Simulation summary

[OFR2] MgCdTeS in Cm: energy relative to the composition-weighted average of MgCdS2 and MgCdTe2 in their Cm forms = 9.192 meV/atom